Calculated properties

orthorhombic Be2STe in Pmc21 was studied in r²SCAN, where its directionally averaged hole effective mass (harmonic mean) equals 0.439 m0.
monoclinic C6H6INO in P21 (at p = 1.5 GPa) was studied in LDA, where its directionally averaged hole effective mass (harmonic mean) equals 1.351 m0.
monoclinic Cd2O8SiSn2 in C2/m was studied in r²SCAN (remark: doubtful), where its directionally averaged hole effective mass (harmonic mean) equals 1.724 m0.
orthorhombic Cd4Se5Sn4Te3 in Cmm2 was studied in r²SCAN+rVV10, where its directionally averaged hole effective mass (harmonic mean) equals 0.286 m0.
trigonal Cl6NiTi in P-31m was studied in vdW-DF-cx, where its directionally averaged hole effective mass (harmonic mean) equals 1.285 m0 and its max. atomic spin moment m_s equals 1.339 μ_B.
gamma-selenious anhydride (+5.4% [001]/[100] shear strain) was studied in r²SCAN+D3(BJ), where its directionally averaged hole effective mass (harmonic mean) equals 2.646 m0, its strain energy E_s equals 1.500 meV per atom and its shear stress τ equals 0.610 GPa.
Within PBEsol, diboron trioxide-I (+1.5% [0001] uniaxial strain) (remark: doubtful) is found to have a directionally averaged hole effective mass (harmonic mean) of 3.327 m0.
Li2CdSiSe2Te2 in Fmm2 was studied in PBEsol (remark: doubtful), where its directionally averaged hole effective mass (harmonic mean) equals 0.667 m0.
orthorhombic BiNbO4 (bismuth orthoniobate) in Cmc21 was studied in PBEsol, where its directionally averaged hole effective mass (harmonic mean) equals 1.442 m0.
cubic perovskite PbSnO3 in Pm-3m was studied in LDA (remark: doubtful), where its directionally averaged hole effective mass (harmonic mean) equals 1.496 m0.
orthorhombic PbS2Sn in Amm2 (+1% (001) biaxial strain) was studied in r²SCAN+rVV10, where its directionally averaged hole effective mass (harmonic mean) equals 0.219 m0, its strain energy E_s equals 1.971 meV per atom and its average in-plane stress (tensile positive) equals 1.256 GPa.
Within r²SCAN+D4, monoclinic C5H8Te3 in C2/c is found to have a directionally averaged hole effective mass (harmonic mean) of 1.462 m0.